{"compound": "Nb(CH3O)2* on Si-terminated NbSi2(10-12)", "method": "rev-vdW-DF2", "shortest bond from adsorbate Nb to surface Si [Å]": 2.56, "shortest bond from adsorbate Nb to surface Nb [Å]": 3.20, "shortest bond from adsorbate O to surface Si [Å]": 1.76, "longest Nb-O bond length within the adsorbate [Å]": 2.30, "longest C-O bond length within the adsorbate [Å]": 1.45}